Computed values

Task: estimate the HSE06 result for wurtzite AlN with B on 8.33% of the cation sites and Gd on 8.33% of the cation sites (stress-free, one quasi-random Al40B4Gd4N48 cell) (remark: not checked against measurements).
Answer: a-axis lattice constant 3.144 Å and unit-cell dimension along the c axis 4.952 Å